First-principles data

r²SCAN, from the Fermi surface gives CaHg2 in P6/mmm a mean plasma frequency of 5.06 eV.